| compound | symmetry | case | method | remark | result | experiment |
|---|---|---|---|---|---|---|
| B2 yttrium antimonide | - | - | MS-PBEl | - | formation enthalpy -0.87 eV atom⁻¹ | YSb (NaCl type, Fm-3m): formation enthalpy = -53 kcal/mol |
| Ti<sub>4</sub>Mn<sub>3</sub>Fe | P4/mmm | (100) in-plane biaxial strain of +3% | PBEsol | - | average DOS within approximately ±0.2 eV of the Fermi level 0.977 states/eV per atom; strain energy per atom 25.87 meV/atom; mean biaxial stress (tension positive) 10.82 GPa | - |
| ZnAl<sub>2</sub>SiN<sub>4</sub> | I-42m | - | PBEsol | - | cell volume per atom 10.4 Å³/atom | - |
| alpha-lithium nitride | - | (0001) in-plane biaxial strain of +1.2% | PBE0 | - | computed VBM–CBM gap 2.63 eV | unstrained Li3N (P6/mmm): band gap = 2.2 eV (300 K) |
| ordered Mg<sub>0.25</sub>Hg<sub>0.75</sub>Se | Pc | - | SevenNet-l3i5 (machine-learned potential) | - | cell volume per atom 30.0 Å³/atom | - |
| In<sub>8</sub>Pb<sub>3</sub> | C2/m | - | PET-OMAD-S (machine-learned potential) | doubtful: it relaxed to a cell whose proportions differ from the given one's by over 8% | G<sub>VRH</sub> 7.45 GPa; polycrystalline Young's modulus (Hill) 21.08 GPa; Voigt-Reuss-Hill Poisson ratio ν<sub>VRH</sub> 0.414; polycrystalline longitudinal sound velocity 2.433 km/s; transverse elastic wave velocity in the polycrystal 0.931 km/s; Debye temperature from elastic constants 104.7 K | - |
| NaAlTiSe<sub>4</sub> | I-4 | - | SevenNet-l3i5+D3(BJ) (machine-learned potential) | - | cell volume per atom 27.2 Å³/atom | - |
| ordered Mg<sub>4</sub>PdAg<sub>2</sub>Sn<sub>0.5</sub>Si<sub>0.5</sub> | C2/m | pressurized to 9 GPa | r2SCAN | - | maximum first-shell Si–neighbour separation r<sub>max</sub> 2.810 angstrom; volume strain ε<sub>V</sub> -9.394 % | - |